1. Rh(100): SiHOC(CH3)(CHC(CH3)(O))* -> SiOC(CH3)(CHC(CH3)(O))* + H*: harmonic transition-state theory on RPBE//rev-vdW-DF2 (remark: the path may rise further; only an estimate, as no saddle converged) decadic logarithm of the forward rate coefficient in s⁻¹ at 200 °C 8.7, decadic logarithm of the forward rate coefficient in s⁻¹ at 300 °C 9.5, decadic logarithm of the forward rate coefficient in s⁻¹ at 400 °C 10.2, log10 of the site-normalized backward rate constant in s⁻¹ at unit coverages, 300 °C 3.6
2. the reaction CHC(O)CC(O)O* + O* → CC(O)CC(O)O* + OH* on Ir(100): harmonic transition-state theory on r2SCAN+rVV10//rev-vdW-DF2 (remark: the same calculation in rev-vdW-DF2 missed its lab check on barriers; a lower minimum lies just before the saddle) log10 of the forward rate constant in s⁻¹ at 200 °C, per site at unit coverages 6.4, log10 of the forward rate constant in s⁻¹ at 300 °C, per site at unit coverages 7.5, log10 of the forward rate constant in s⁻¹ at 400 °C, per site at unit coverages 8.4
3. HCOOH(ads) → HCO(ads) + OH(ads) on I-covered Mo(321), initial I coverage 5.4 atoms nm⁻², A = 1.11 nm²: harmonic transition-state theory on optB88-vdW//rev-vdW-DF2 (remark: the same calculation in rev-vdW-DF2 missed its lab check on clean surfaces' barriers; the layer rearranges into a higher form than its reference, and a lower one may exist) decadic logarithm of the forward rate coefficient in s⁻¹ at 200 °C 9.5, decadic logarithm of the forward rate coefficient in s⁻¹ at 300 °C 10.1, decadic logarithm of the forward rate coefficient in s⁻¹ at 400 °C 10.6, log10 of the site-normalized backward rate constant in s⁻¹ at unit coverages, 300 °C -3.6
4. N2H4(a) → NH2NH(a) + H(a) on Ru(0001) precovered with 2.9 trimethylenemethane/nm², 1.02 nm² cell, tmm: trimethylenemethane: harmonic transition-state theory on r2SCAN+rVV10//rev-vdW-DF2 (remark: the same calculation in rev-vdW-DF2 missed its lab check on clean surfaces' barriers) decadic logarithm of the forward rate coefficient in s⁻¹ at 200 °C 8.2, decadic logarithm of the forward rate coefficient in s⁻¹ at 300 °C 9.3, decadic logarithm of the forward rate coefficient in s⁻¹ at 400 °C 10.0, log10 of the site-normalized backward rate constant in s⁻¹ at unit coverages, 300 °C 2.1